Relaxed structures from a DFT study of these cases:
- tetraisopropoxohafnium adsorbed on a full inhibitor layer of butanethiol (bound by BuSH → C4H9S* + ½ H2; 6.1 per nm²) on bare W(110)
- the reaction Hf(OiPr)4 → C12H27HfO4* + H* (by C-H scission; Hf(OiPr)4 = tetraisopropoxohafnium) at a full inhibitor layer of butanethiol (bound by BuSH → C4H9S* + ½ H2; 6.1 per nm²) on bare W(110)
- the reaction Hf(OiPr)4 → Hf(OiPr)3* + OiPr* (Hf(OiPr)4 = tetraisopropoxohafnium) at a full inhibitor layer of butanethiol (bound by BuSH → C4H9S* + ½ H2; 6.1 per nm²) on bare W(110)
- the reaction [C4H9S]* + Hf(OiPr)4 → OiPr* + [C4H9S]Hf(OiPr)3 (Hf(OiPr)4 = tetraisopropoxohafnium) at a full inhibitor layer of butanethiol (bound by BuSH → C4H9S* + ½ H2; 6.1 per nm²) on bare W(110)
- tetraisopropoxohafnium adsorbed on a full inhibitor layer of butanethiol (bound by BuSH → C4H9S* + ½ H2; 6.1 per nm²), less one molecule per cell, on bare W(110)
- the reaction Hf(OiPr)4 → C12H27HfO4* + H* (by C-H scission; Hf(OiPr)4 = tetraisopropoxohafnium) at a full inhibitor layer of butanethiol (bound by BuSH → C4H9S* + ½ H2; 6.1 per nm²), less one molecule per cell, on bare W(110)
- the reaction Hf(OiPr)4 → Hf(OiPr)3* + OiPr* (Hf(OiPr)4 = tetraisopropoxohafnium) at a full inhibitor layer of butanethiol (bound by BuSH → C4H9S* + ½ H2; 6.1 per nm²), less one molecule per cell, on bare W(110)
- the reaction [C4H9S]* + Hf(OiPr)4 → OiPr* + [C4H9S]Hf(OiPr)3 (Hf(OiPr)4 = tetraisopropoxohafnium) at a full inhibitor layer of butanethiol (bound by BuSH → C4H9S* + ½ H2; 6.1 per nm²), less one molecule per cell, on bare W(110)

They can include metastable forms and reference structures, such as a clean host or a free molecule. Learned potentials proposed many of the starting structures, and made any amorphous part.

A slab (C48H109HfO4S9W84), relaxed in r2SCAN+rVV10 with the first 42 atoms held:
255
Lattice="12.9382 0 0 -5.9863 11.47 0 0 0 35" pbc="T T F"
W 3.862 0.273 6
W 11.586 0.819 6
W 6.373 1.365 6
W 1.159 1.912 6
W 8.883 2.458 6
W 3.669 3.004 6
W -1.545 3.55 6
W 6.179 4.096 6
W 0.965 4.643 6
W 8.69 5.189 6
W 3.476 5.735 6
W -1.738 6.281 6
W 5.986 6.827 6
W 0.772 7.374 6
W 8.497 7.92 6
W 3.283 8.466 6
W -1.931 9.012 6
W 5.793 9.558 6
W 0.579 10.104 6
W -4.635 10.651 6
W 3.09 11.197 6
W 0 0 8.235
W 7.724 0.546 8.235
W 2.51 1.092 8.235
W 10.235 1.639 8.235
W 5.021 2.185 8.235
W -0.193 2.731 8.235
W 7.531 3.277 8.235
W 2.317 3.823 8.235
W 10.042 4.37 8.235
W 4.828 4.916 8.235
W -0.386 5.462 8.235
W 7.338 6.008 8.235
W 2.124 6.554 8.235
W -3.09 7.101 8.235
W 4.635 7.647 8.235
W -0.579 8.193 8.235
W 7.145 8.739 8.235
W 1.931 9.285 8.235
W -3.283 9.832 8.235
W 4.441 10.378 8.235
W -0.772 10.924 8.235
W 8.879 2.467 10.449
W 3.684 2.996 10.443
W -4.624 10.651 10.447
W 3.858 0.275 10.45
W 11.589 0.82 10.485
W 6.383 1.354 10.452
W 1.164 1.912 10.494
W -1.544 3.558 10.499
W 6.171 4.102 10.458
W 0.972 4.638 10.492
W 8.692 5.186 10.457
W 3.472 5.739 10.503
W -1.75 6.287 10.453
W 5.988 6.83 10.477
W 0.751 7.361 10.483
W 8.489 7.921 10.456
W 3.276 8.448 10.473
W -1.925 9.012 10.453
W 5.793 9.562 10.494
W 0.577 10.097 10.465
W 3.103 11.205 10.489
W 7.714 0.552 12.614
W 2.518 1.098 12.624
W 5.019 2.167 12.638
W -0.204 2.71 12.613
W 7.524 3.265 12.629
W 10.039 4.37 12.627
W 4.851 4.897 12.627
W -3.098 7.098 12.625
W -0.593 8.204 12.635
W 7.159 8.744 12.614
W -3.279 9.823 12.634
W 4.389 10.287 12.627
W -0.789 10.925 12.643
W 2.35 3.782 12.733
W 7.338 5.995 12.657
W 2.117 6.602 12.676
W 1.886 9.288 12.665
W 10.2 1.638 12.768
W -0.43 5.481 12.777
W 4.635 7.611 12.8
W -5.963 11.436 12.76
S 11.238 0.22 14.432
S 0.675 4.108 14.444
S 9.056 3.071 14.523
S -1.564 6.879 14.528
S 6.588 7.359 14.538
S 0.799 10.636 14.481
S -4.139 11.103 14.525
S 4.252 3.432 14.562
S 3.332 6.785 14.753
H 3.708 0.57 15.74
H 6.938 1.264 15.684
H 2.433 8.852 15.708
H 6.267 3.981 15.76
H 9.078 5.137 15.775
H 8.497 8.097 15.814
H -1.366 8.939 15.777
C 7.296 0.258 15.924
H 8.389 0.262 15.921
H 10.626 4.282 15.924
H 0.099 7.948 15.928
C 2.642 0.511 15.983
H 2.237 1.527 15.99
C 5.213 4.134 16.009
C 9.539 4.165 15.974
H 5 5.205 16.016
C -0.994 7.929 15.978
C 3.192 8.132 16.02
C 7.421 8.147 16.009
H 4.162 8.639 16.004
H 7.12 9.198 16.003
H -0.223 0.941 16.138
C 11.633 0.802 16.15
H 11.157 1.782 16.211
C 1.042 4.667 16.184
H 2.13 4.746 16.214
H 0.622 5.673 16.228
H 0.924 2.776 17.208
H -0.587 3.665 17.175
H 7.344 6.391 17.244
H -3.165 10.232 17.217
H 5.679 10.377 17.172
H -0.363 11.226 17.169
C 0.733 11.189 17.216
H 4.125 11.187 17.219
H 5.117 2.416 17.301
H 9.458 2.513 17.347
H 7.984 3.443 17.26
C 4.788 3.462 17.301
C 9.075 3.539 17.274
C 0.498 3.782 17.283
H -2.611 7.367 17.274
C -1.514 7.364 17.285
H 5.905 7.385 17.322
C 7.001 7.433 17.279
H 0.991 10.128 17.316
C -3.624 11.228 17.27
C 5.205 11.36 17.273
H 3.692 3.431 17.355
H -1.221 6.311 17.377
C 2.913 7.52 17.384
H -4.703 11.053 17.366
H 3.498 6.597 17.493
H 1.863 7.212 17.451
C 7.214 0.479 18.443
H 8.31 0.474 18.449
H 3.94 0.672 18.415
H 6.926 1.533 18.362
H -1.306 9.19 18.408
H 2.702 9.392 18.436
C 2.863 0.498 18.507
H 2.407 1.495 18.538
C 5.32 4.184 18.536
H 6.412 4.259 18.479
C 9.518 4.323 18.506
H 10.605 4.461 18.468
H 4.954 5.217 18.528
H 9.094 5.334 18.474
C -1.003 8.14 18.497
H 0.094 8.148 18.479
C 7.522 8.114 18.54
H 8.617 8.152 18.512
C 3.257 8.453 18.536
H 4.315 8.727 18.458
H 7.193 9.159 18.544
C 11.561 0.523 18.614
H -0.293 0.677 18.646
H 11.124 1.527 18.655
C 0.813 4.379 18.655
H 0.408 5.397 18.7
H 1.9 4.49 18.759
H -0.813 3.377 19.683
C 0.705 11.363 19.747
H 9.505 2.605 19.832
C 4.916 3.505 19.838
C 0.257 3.557 19.811
C 9.139 3.636 19.812
C 7.056 7.425 19.815
C -1.488 7.568 19.822
H -2.95 10.238 19.812
C -3.418 11.227 19.806
C 5.132 11.199 19.836
H -0.388 11.386 19.781
H 5.319 2.49 19.9
H 0.746 2.581 19.875
H 3.827 3.427 19.917
H 8.053 3.596 19.944
H 7.395 6.385 19.85
H -1.184 6.525 19.947
H 5.964 7.414 19.876
H -2.58 7.596 19.89
C 2.991 7.832 19.899
H 5.586 10.205 19.854
H 1.009 10.318 19.856
H -4.494 11.078 19.939
H 4.047 11.064 19.851
H 3.534 6.888 20.007
H 1.928 7.611 20.044
H 7.063 0.442 20.615
H 2.94 0.308 20.674
H 5.275 4.061 20.708
H 9.566 4.154 20.672
H 7.436 7.932 20.704
H -1.091 8.131 20.672
H 3.309 8.492 20.709
H 11.404 0.242 20.757
H 0.389 4.071 20.764
H 2.477 5.058 21.261
H 9.293 6.214 21.521
H -0.843 10.268 21.981
H 1.664 9.649 22.093
H 1.794 2.947 22.39
C 2.355 5.033 22.353
H -3.108 8.417 22.482
H 3.533 3.233 22.568
O 1.046 5.468 22.642
C 9.524 6.281 22.594
H 3.184 7.003 22.649
H 4.386 5.703 22.697
C 2.542 3.604 22.836
O -2.047 5.974 22.754
H 8.931 4.248 23.015
C 3.367 5.98 22.979
H 8.187 7.949 22.959
C -0.794 10.513 23.045
H 5.428 0.105 23.142
C -3.693 7.7 23.061
H 7.617 5.43 23.154
C 1.652 9.902 23.156
C 8.68 5.26 23.338
H 1.943 10.949 23.266
H -1.774 10.332 23.487
Hf -0.353 6.405 23.585
O -0.068 8.299 23.584
H 2.389 9.281 23.668
C 0.265 9.659 23.725
H 2.437 3.562 23.923
H 3.287 5.943 24.069
H -3.419 7.804 24.116
H 8.864 5.333 24.413
H 0.274 9.894 24.799
O -0.382 5.828 25.414
H 0.44 3.295 25.642
H 10.871 3.801 25.793
H 1.595 4.399 26.407
C 0.608 3.944 26.505
C -0.466 5.018 26.56
C -1.861 4.425 26.667
H -2.61 5.218 26.707
H 0.596 3.331 27.408
H -0.284 5.659 27.434
H -1.957 3.811 27.564

A slab (C48H109HfO4S9W84), relaxed in r2SCAN+rVV10 with the first 42 atoms held:
255
Lattice="12.9382 0 0 -5.9863 11.47 0 0 0 35" pbc="T T F"
W 3.862 0.273 6
W 11.586 0.819 6
W 6.373 1.365 6
W 1.159 1.912 6
W 8.883 2.458 6
W 3.669 3.004 6
W -1.545 3.55 6
W 6.179 4.096 6
W 0.965 4.643 6
W 8.69 5.189 6
W 3.476 5.735 6
W -1.738 6.281 6
W 5.986 6.827 6
W 0.772 7.374 6
W 8.497 7.92 6
W 3.283 8.466 6
W -1.931 9.012 6
W 5.793 9.558 6
W 0.579 10.104 6
W -4.635 10.651 6
W 3.09 11.197 6
W 0 0 8.235
W 7.724 0.546 8.235
W 2.51 1.092 8.235
W 10.235 1.639 8.235
W 5.021 2.185 8.235
W -0.193 2.731 8.235
W 7.531 3.277 8.235
W 2.317 3.823 8.235
W 10.042 4.37 8.235
W 4.828 4.916 8.235
W -0.386 5.462 8.235
W 7.338 6.008 8.235
W 2.124 6.554 8.235
W -3.09 7.101 8.235
W 4.635 7.647 8.235
W -0.579 8.193 8.235
W 7.145 8.739 8.235
W 1.931 9.285 8.235
W -3.283 9.832 8.235
W 4.441 10.378 8.235
W -0.772 10.924 8.235
W 3.858 0.275 10.45
W 8.878 2.466 10.448
W 3.685 2.996 10.444
W -4.624 10.65 10.447
W 11.589 0.82 10.485
W 6.383 1.353 10.452
W 1.164 1.912 10.494
W -1.544 3.557 10.499
W 6.17 4.102 10.458
W 0.972 4.638 10.492
W 8.692 5.186 10.457
W 3.472 5.738 10.503
W -1.75 6.288 10.452
W 5.988 6.83 10.476
W 0.751 7.361 10.484
W 8.489 7.92 10.455
W 3.276 8.449 10.474
W -1.925 9.011 10.453
W 5.793 9.563 10.495
W 0.577 10.097 10.465
W 3.103 11.205 10.489
W 7.714 0.552 12.615
W 2.518 1.098 12.623
W 5.019 2.167 12.639
W -0.203 2.71 12.614
W 7.524 3.266 12.629
W 10.038 4.369 12.626
W 4.851 4.898 12.626
W -3.098 7.097 12.625
W -0.593 8.203 12.634
W 7.157 8.741 12.616
W -3.278 9.822 12.633
W 4.389 10.29 12.628
W -0.789 10.925 12.643
W 2.35 3.782 12.735
W 7.338 5.995 12.657
W 2.117 6.602 12.676
W 1.886 9.288 12.665
W 10.198 1.639 12.767
W -0.43 5.48 12.778
W 4.635 7.612 12.795
W -5.962 11.434 12.76
S 11.242 0.229 14.431
S 0.676 4.111 14.447
S 9.054 3.07 14.523
S -1.565 6.877 14.528
S 6.598 7.353 14.543
S 0.798 10.632 14.481
S -4.139 11.101 14.521
S 4.247 3.433 14.56
S 3.337 6.793 14.751
H 3.703 0.559 15.746
H 6.956 1.26 15.683
H 2.438 8.861 15.704
H 6.252 3.99 15.77
H 9.093 5.14 15.77
H 8.526 8.039 15.819
H -1.363 8.937 15.779
H 8.397 0.242 15.922
C 7.303 0.25 15.923
H 10.629 4.265 15.931
H 0.102 7.945 15.924
C 2.637 0.502 15.985
H 2.235 1.519 15.994
C 5.195 4.13 16.018
C 9.54 4.163 15.974
H 4.971 5.199 16.033
C -0.991 7.927 15.977
C 3.201 8.143 16.014
C 7.452 8.119 16.014
H 4.169 8.653 15.991
H 7.181 9.178 16.009
C 11.636 0.827 16.145
H -0.224 0.997 16.123
H 11.132 1.792 16.209
C 1.052 4.678 16.184
H 2.14 4.766 16.205
H 0.625 5.68 16.228
H 0.962 2.791 17.217
H -0.56 3.662 17.189
H 7.322 6.365 17.248
H -3.183 10.215 17.209
H 5.744 10.405 17.17
H -0.363 11.241 17.169
C 0.732 11.188 17.215
H 4.166 11.168 17.221
H 5.116 2.4 17.296
H 9.417 2.509 17.341
H 3.677 3.395 17.349
C 4.773 3.442 17.302
H 7.967 3.477 17.259
C 9.061 3.545 17.273
C 0.524 3.793 17.289
H -2.603 7.364 17.277
C -1.506 7.36 17.286
H 5.911 7.399 17.319
C 7.008 7.416 17.282
H 0.976 10.123 17.312
C -3.636 11.214 17.267
C 5.241 11.374 17.271
H -1.214 6.306 17.374
C 2.93 7.537 17.381
H -4.716 11.046 17.362
H 3.527 6.623 17.497
H 1.884 7.218 17.452
H 8.322 0.449 18.445
C 7.226 0.468 18.442
H 3.932 0.646 18.416
H 6.951 1.526 18.366
H 4.319 8.768 18.447
H -1.292 9.184 18.41
H 2.698 9.417 18.415
C 2.855 0.473 18.509
H 2.4 1.47 18.549
C 5.288 4.16 18.547
H 6.378 4.249 18.498
C 9.526 4.313 18.507
H 10.615 4.427 18.464
H 4.908 5.189 18.545
H 9.123 5.332 18.484
C -0.99 8.134 18.496
H 0.107 8.14 18.473
C 7.541 8.081 18.546
H 8.637 8.084 18.526
C 3.263 8.485 18.526
H 7.245 9.137 18.547
C 11.58 0.55 18.61
H -0.278 0.729 18.644
H 11.119 1.544 18.648
C 0.84 4.4 18.656
H 0.426 5.415 18.698
H 1.926 4.523 18.755
H -0.772 3.39 19.698
C 0.714 11.354 19.746
H 9.474 2.583 19.818
C 4.884 3.465 19.842
C 0.297 3.58 19.819
C 9.138 3.624 19.811
C 7.043 7.408 19.817
C -1.468 7.559 19.823
H -2.955 10.204 19.8
H 1.004 10.304 19.85
H 4.085 11.059 19.844
C -3.426 11.191 19.801
C 5.166 11.219 19.832
H -0.379 11.392 19.785
H 5.299 2.455 19.896
H 0.795 2.609 19.887
H 3.796 3.375 19.916
H 7.349 6.358 19.854
H -1.168 6.515 19.943
H 5.951 7.432 19.868
H -2.559 7.592 19.9
C 3 7.875 19.894
H 5.643 10.235 19.854
H -4.501 11.038 19.931
H 8.053 3.615 19.953
H 3.561 6.943 20.017
H 1.941 7.633 20.035
H 7.083 0.424 20.615
H 2.929 0.265 20.675
H 5.233 4.019 20.718
H 9.589 4.122 20.671
H 7.432 7.902 20.709
H -1.062 8.118 20.671
H 3.3 8.551 20.698
H 11.423 0.271 20.753
H 0.429 4.104 20.767
H 2.559 5.113 21.277
H 9.271 6.178 21.512
H -0.894 10.217 21.93
H 1.606 9.587 22.131
H 1.776 3.057 22.433
C 2.376 5.133 22.361
H -3.152 8.398 22.448
O 1.064 5.608 22.558
C 9.52 6.257 22.579
H 3.233 7.094 22.636
H 3.503 3.322 22.725
O -2.043 5.974 22.716
H 4.4 5.771 22.797
C 2.502 3.72 22.906
H 5.356 0.117 23.02
H 8.973 4.217 23.027
C 3.374 6.079 23.01
C -3.714 7.675 23.043
H 8.16 7.903 22.956
C -0.867 10.521 22.979
H 7.639 5.374 23.182
C 1.574 9.908 23.174
H 1.868 10.959 23.223
C 8.709 5.226 23.347
H -1.857 10.368 23.409
Hf -0.363 6.439 23.558
O -0.163 8.342 23.669
H 2.297 9.318 23.74
C 0.174 9.707 23.73
H 2.319 3.722 23.984
H 3.231 6.083 24.094
H -3.424 7.793 24.092
H 8.91 5.314 24.418
H 0.163 10.007 24.787
H -0.253 3.098 24.968
H 11.007 3.64 25.136
O -0.353 5.749 25.353
C -1.001 3.463 25.678
C -0.511 4.747 26.329
H -1.176 2.685 26.424
H 1.568 4.192 26.37
H -1.268 5.096 27.045
C 0.804 4.548 27.065
H 1.144 5.488 27.5
H 0.694 3.812 27.864

A slab (C44H100HfO4S8W84), relaxed in r2SCAN+rVV10 with the first 42 atoms held:
241
Lattice="12.9382 0 0 -5.9863 11.47 0 0 0 35" pbc="T T F"
W 3.862 0.273 6
W 11.586 0.819 6
W 6.373 1.365 6
W 1.159 1.912 6
W 8.883 2.458 6
W 3.669 3.004 6
W -1.545 3.55 6
W 6.179 4.096 6
W 0.965 4.643 6
W 8.69 5.189 6
W 3.476 5.735 6
W -1.738 6.281 6
W 5.986 6.827 6
W 0.772 7.374 6
W 8.497 7.92 6
W 3.283 8.466 6
W -1.931 9.012 6
W 5.793 9.558 6
W 0.579 10.104 6
W -4.635 10.651 6
W 3.09 11.197 6
W 0 0 8.235
W 7.724 0.546 8.235
W 2.51 1.092 8.235
W 10.235 1.639 8.235
W 5.021 2.185 8.235
W -0.193 2.731 8.235
W 7.531 3.277 8.235
W 2.317 3.823 8.235
W 10.042 4.37 8.235
W 4.828 4.916 8.235
W -0.386 5.462 8.235
W 7.338 6.008 8.235
W 2.124 6.554 8.235
W -3.09 7.101 8.235
W 4.635 7.647 8.235
W -0.579 8.193 8.235
W 7.145 8.739 8.235
W 1.931 9.285 8.235
W -3.283 9.832 8.235
W 4.441 10.378 8.235
W -0.772 10.924 8.235
W 3.859 0.274 10.457
W 11.583 0.814 10.485
W 6.375 1.357 10.459
W 1.168 1.912 10.487
W 8.883 2.466 10.466
W 3.683 3.004 10.461
W -1.548 3.559 10.486
W 6.172 4.101 10.463
W 0.957 4.629 10.48
W 8.693 5.187 10.456
W 3.465 5.726 10.497
W -1.744 6.293 10.461
W 5.983 6.826 10.466
W 0.77 7.36 10.496
W 8.489 7.918 10.459
W 3.277 8.457 10.453
W -1.924 9.007 10.461
W 5.8 9.566 10.483
W 0.58 10.101 10.466
W -4.627 10.655 10.466
W 3.093 11.206 10.483
W 7.713 0.558 12.612
W 2.515 1.085 12.624
W 5.018 2.173 12.649
W -0.226 2.676 12.6
W 7.517 3.27 12.649
W 10.034 4.373 12.622
W 4.826 4.927 12.65
W 7.336 5.996 12.649
W 2.162 6.616 12.615
W -0.567 8.199 12.645
W 7.161 8.735 12.614
W -3.282 9.814 12.647
W 4.411 10.327 12.615
W -3.098 7.092 12.65
W 4.632 7.623 12.689
W 1.911 9.272 12.69
W -0.782 10.917 12.651
W 10.209 1.629 12.77
W 2.333 3.804 12.773
W -0.412 5.469 12.774
W 6.953 11.442 12.771
S 0.561 3.979 14.417
S 11.161 0.123 14.495
S 4.119 3.465 14.534
S -1.529 6.91 14.537
S 6.389 7.284 14.487
S 0.796 10.667 14.495
S 9.067 3.17 14.562
S -4.103 11.131 14.552
H 6.679 1.307 15.649
H 8.875 5.281 15.724
H 8.287 8.071 15.74
H 3.817 0.443 15.768
H 5.869 4.556 15.79
H -1.356 8.988 15.765
H 3.099 9.852 15.848
C 7.197 0.376 15.9
H 8.273 0.563 15.854
H 0.112 8.001 15.943
C 7.215 8.135 15.947
H 4.574 8.948 15.858
H 6.92 9.186 15.914
C 2.749 0.482 16.004
H 2.437 1.53 16.007
C 4.806 4.411 16.005
C 9.408 4.36 15.979
H 10.48 4.57 15.962
H 4.309 5.385 15.995
C -0.98 7.984 15.983
C 0.513 3.887 16.259
C 4.839 11.04 16.254
H 0.24 1.757 16.399
H -1.255 2.665 16.375
C 4.052 9.757 16.377
H 1.559 3.89 16.575
H 0.047 4.821 16.584
H 10.309 0.419 16.71
H 5.831 10.964 16.709
C -0.234 2.671 16.774
H 5.046 2.651 17.208
H 7.16 6.418 17.227
H -2.613 7.402 17.247
C 6.803 7.454 17.234
H -3.248 10.198 17.241
H -0.31 11.148 17.237
C 0.78 11.265 17.229
C 4.571 3.637 17.287
H 7.882 3.565 17.259
C 8.964 3.745 17.29
C -1.516 7.427 17.285
H 5.71 7.392 17.275
H 1.191 10.256 17.344
C -3.598 11.237 17.291
H 9.427 2.756 17.402
H 3.498 3.442 17.412
H -1.197 6.384 17.399
H 2.051 8.163 17.436
H -4.691 11.18 17.383
H 3.545 7.247 17.481
C 3.805 9.374 17.834
C 3.012 8.078 17.951
H 6.781 1.661 18.306
C -0.246 2.699 18.299
H 3.27 10.183 18.343
H 4.048 0.528 18.434
C 7.207 0.657 18.407
H 8.295 0.794 18.361
H 6.157 4.58 18.395
H 8.838 5.579 18.422
H 7.021 9.228 18.429
H -1.361 9.266 18.401
H 4.762 9.275 18.358
C 2.96 0.451 18.531
C 5.09 4.368 18.523
C 9.321 4.598 18.504
H 10.397 4.801 18.49
C -1.058 8.218 18.509
H 0.037 8.226 18.546
C 7.304 8.169 18.483
H 8.4 8.158 18.505
H 2.595 1.483 18.567
H -0.723 3.63 18.622
H 4.598 5.344 18.598
H 12.476 0.574 18.693
H 10.95 1.456 18.671
H 0.789 2.757 18.655
C 12 1.519 18.965
H 2.819 7.811 18.993
H 1.852 4.786 19.334
H 5.649 7.56 19.742
C 6.824 0.056 19.75
H 5.391 2.62 19.781
C 4.872 3.581 19.809
C 8.944 3.942 19.827
C -1.617 7.646 19.805
C 6.743 7.553 19.758
H -2.71 7.676 19.81
H -3.019 10.171 19.819
C -3.383 11.202 19.826
H -0.246 11.413 19.842
H 9.416 2.96 19.922
H 7.863 3.793 19.904
H 1.045 6.266 19.874
H 7.06 6.513 19.869
H -1.322 6.602 19.941
H 1.278 10.533 19.872
H 3.811 3.374 19.966
H -4.466 11.165 19.97
H 12.036 1.61 20.053
C 1.556 5.363 20.214
H 7.165 0.677 20.582
H -0.252 4.263 20.566
H 7.069 8.1 20.645
H 3.038 0.233 20.696
H 5.233 4.132 20.681
H 9.264 4.548 20.679
H -1.267 8.205 20.677
H 1.613 2.633 20.826
H 2.46 5.66 20.752
C 0.648 4.552 21.126
H 8.91 6.816 21.435
H 1.181 8.596 21.44
C 1.323 3.293 21.647
H -0.749 10.147 22.084
H 2.219 3.555 22.215
O 0.241 5.349 22.209
H 2.336 9.73 22.167
H 0.647 2.744 22.304
H -3.122 8.921 22.371
C 1.684 8.877 22.37
C 9.045 6.907 22.52
H 8.067 8.84 22.647
H 2.299 8.035 22.692
O -2.641 6.349 22.836
H 8.005 5.064 22.941
H 6.96 6.496 22.921
C -3.912 8.38 22.896
H 0.347 11.288 22.878
C -0.239 10.378 23.023
C 7.944 6.12 23.21
C 0.652 9.218 23.435
Hf -0.829 6.307 23.48
O -0.145 8.091 23.704
H -0.994 10.566 23.788
H -3.747 8.491 23.971
H 8.043 6.207 24.295
H 10.902 3.16 24.383
H 1.174 9.487 24.364
H 0.451 3.044 24.94
O -0.782 5.397 25.183
C 10.702 3.502 25.403
H 9.833 4.161 25.377
C -1.025 4.241 25.949
H 10.461 2.63 26.016
C 0.219 3.368 25.957
H 1.073 3.924 26.344
H 0.069 2.482 26.578
H -1.239 4.564 26.977
